First-principles data

Within SevenNet-l3i5 (machine-learned potential), Co₂RuTa in P4/mmm is found to have a G_VRH of 45.92 GPa, a VRH Young's modulus of 128.8 GPa, a C11 of 316.5 GPa, a C12 of 251.9 GPa, a C13 of 166.8 GPa and a C33 of 245.8 GPa.
Within PBEsol, Ru2AlSi in P4/mmm (1 + 1 superlattice) is found to have a G_VRH of 129.5 GPa, a VRH Young's modulus of 331.1 GPa, a direction-averaged ω_p of 6.552 eV, an unscreened plasma energy in the basal plane of 6.692 eV, an ω_p ∥ c of 6.264 eV and a direction-averaged ρλ of 9.168 10⁻¹⁶ Ω m².